1. ordered Mg₁.₅Zn₀.₅SO (space group Cmmm): PBEsol volume 14 Å³ per atom
2. C₂HfTa (110) (space group P4/mmm), 4.5 Å slab: MACE-MPA-0 (machine-learned potential) surface energy γ 2.0 J/m2